Task: estimate the LDA result for Sn₄Si₃Ge₅ (space group Cm) (remark: doubtful: it includes the strain energy of another functional's geometry).
Answer: energy of mixing ΔE_mix (reference states: SnSi₂ and SnGe₂, both in space group Cm) 2.776 meV per atom